Computed values

- PdPt₇ in Fm-3m, #225: r2SCAN meta-GGA electron-phonon coupling constant λ 0.563, electrons' mean free path at 300 K 5.214 nm
- Mg2NbAg3 in P4/mmm: DFT (PBEsol) (remark: doubtful) electron-phonon coupling constant λ 0.392
- Pt₃Ru in Pmmm, #47: r2SCAN meta-GGA electron-phonon coupling constant λ 0.518, electrons' mean free path at 300 K 4.740 nm
- niobium metal: DFT (PBEsol) electron-phonon coupling constant λ 1.411, electrons' mean free path at 300 K 2.696 nm; vs experimental value: electron–phonon coupling constant 0.93 (tunnelling, proximity junction data, zero normal-layer gap approximation)
- VAl in Cm: r2SCAN meta-GGA electron-phonon coupling constant λ 0.732, electrons' mean free path at 300 K 1.888 nm
- PtRh₃ in Cmmm, #65: r2SCAN meta-GGA electron-phonon coupling constant λ 0.449, electrons' mean free path at 300 K 5.855 nm
- VRh2Ir in Ama2: r2SCAN meta-GGA electron-phonon coupling constant λ 0.281, electrons' mean free path at 300 K 10.23 nm
- HfMo₄Ta in Cmmm, #65: r2SCAN meta-GGA electron-phonon coupling constant λ 0.230, electrons' mean free path at 300 K 16.30 nm
- copper, under +3.6% shear between [001] and [110]: DFT (PBEsol) electron-phonon coupling constant λ 0.121, electrons' mean free path at 300 K 40.72 nm; vs experimental value: unstrained Cu (Fm-3m): electron–phonon coupling constant 0.13 (tunnelling)
- Ru2RhAl3 in Cmmm: DFT (PBEsol) electron-phonon coupling constant λ 0.286, electrons' mean free path at 300 K 10.93 nm
- CaCuZn in Imma, #74: r2SCAN meta-GGA electron-phonon coupling constant λ 0.472, electrons' mean free path at 300 K 6.644 nm
- La2NiSi3 in Pmm2: DFT (PBEsol) (remark: doubtful) electron-phonon coupling constant λ 0.272